Crystal & Symmetry & Functional & Remark & Formation energy from the elements [eV atom⁻¹] \\
\hline
orthorhombic ordered AlSb0.5As0.5 & Cmmm & hybrid DFT (HSE06) & - & -0.37 \\
Ir2In5 & C2/c & hybrid DFT (HSE06) & doubtful: it includes the strain energy of another functional's geometry & -0.30 \\
monoclinic Co3PtNi2 & C2/m & DFT (LDA) & doubtful: it includes the strain energy of another functional's geometry & 0.05 \\
rhombohedral Bi2C3N6 & R-3c & DFT (LDA) & doubtful: it includes the strain energy of another functional's geometry & 0.12 \\
monoclinic Co3Si4 & C2/m & DFT-PBEsol & - & -0.45 \\
tetragonal Sc2Cu2In & P4/mbm & BEEF-vdW & doubtful: it includes the strain energy of another functional's geometry & -0.35 \\
rhombohedral MgLa2NbO6 & R-3 & hybrid DFT (HSE06) & doubtful: it includes the strain energy of another functional's geometry & -3.11 \\
monoclinic ordered SnS1.75Te0.25 & Pm & MS1 & doubtful: it includes the strain energy of another functional's geometry & -0.33 \\
tetragonal ordered Sr0.5Ca0.5S2 & P4/nbm & DFT-PBEsol & - & -1.45 \\
monoclinic K2NaAu3C6 & C2/m & DFT-PBEsol & - & 0.28 \\
Ti3Pd2PtIn3 & P-62m & LAK & doubtful: it includes the strain energy of another functional's geometry & -0.43 \\
trigonal ordered AlP0.75As0.25 & P3m1 & hybrid DFT (HSE06) & - & -0.70 \\